{"compound": "sinoite (disilicon dinitride oxide)", "system": "diffusion of interstitial W, path: the lowest for long-range travel along one line, charge +2", "method": "r2SCAN", "remark": "a change of spin could lower the barrier; a rival form or path lies close; the supercell may bias an open shell's anisotropy; a doubtful electronic state; it may have changed its form; not checked against measurements", "migration barrier at -2% biaxial strain in the (001) plane [eV]": 1.268}